DFT results

r²SCAN gives In2NSb [R3m] (+3% shear strain between [0001] and [11-20]) an average distance from each atom to its closest neighbor of 2.349 Å, a min. Sb–1NN distance of 2.749 Å and a longest Sb bond length in the first coordination shell of 2.920 Å.
HSE06 gives La2TaNbO8 [P2] (+0.75% shear strain between [100] and [010]) an average distance from each atom to its closest neighbor of 1.993 Å, a min. Nb–1NN distance of 1.840 Å and a longest Nb bond length in the first coordination shell of 2.250 Å.
r2SCAN+D3(BJ) gives Sn2TeSe6 [P-31m] (on the lattice of Sn2TeS6) an average distance from each atom to its closest neighbor of 2.685 Å and an average nearest-neighbor distance at the 3-coordinate Se site of 2.698 Å.
HSE06 gives In2Pt4Ti3ZrSb2 [C2] (on the lattice of ZrTi3Ni4In2Sb2) an average distance from each atom to its closest neighbor of 2.551 Å and an average nearest-neighbor distance at the 8-coordinate Pt site of 2.573 Å.
r²SCAN predicts that RuNb5 [Cmmm] (+4.5% shear strain between [001] and [100]) has an average distance from each atom to its closest neighbor of 2.756 Å, a min. Nb–1NN distance of 2.756 Å and a longest Nb bond length in the first coordination shell of 3.339 Å.
r²SCAN gives SnPb4Te5 [Imm2] (on the lattice of Cd4SnTe5) an average distance from each atom to its closest neighbor of 3.029 Å and an average nearest-neighbor distance at the 4-coordinate Pb site of 3.157 Å.
r²SCAN gives ZrHfSiO6 [I4mm] (on the lattice of HfZrTiO6) an average distance from each atom to its closest neighbor of 2.137 Å and an average nearest-neighbor distance at the 8-coordinate Si site of 2.105 Å.
r²SCAN predicts that CoGe2 [Cmce] (+2% uniaxial strain along [100], other dimensions held) has an average distance from each atom to its closest neighbor of 2.461 Å, a min. Co–1NN distance of 2.458 Å and a longest Co bond length in the first coordination shell of 2.567 Å.
r²SCAN gives γ-Ti3O5 [C2/c] (+3% shear strain between [010] and [100]) an average distance from each atom to its closest neighbor of 1.945 Å, a min. O–1NN distance of 1.881 Å and a longest O bond length in the first coordination shell of 2.188 Å.
r²SCAN gives InGa3Al4N2As6 [Cm] (on the lattice of InGa3Al4N2P6) an average distance from each atom to its closest neighbor of 2.236 Å and an average nearest-neighbor distance at the 4-coordinate As site of 2.361 Å.
r²SCAN predicts that WMoPd4 [P4/mmm] (+1.5% shear strain between [001] and [110]) has an average distance from each atom to its closest neighbor of 2.731 Å, a min. Mo–1NN distance of 2.729 Å and a longest Mo bond length in the first coordination shell of 2.757 Å.
r2SCAN+rVV10 predicts that GeSiC [P-3m1] (-3.6% biaxial strain in the (0001) plane, other dimensions held) has an average distance from each atom to its closest neighbor of 1.877 Å, a min. C–1NN distance of 1.816 Å and a longest C bond length in the first coordination shell of 1.998 Å.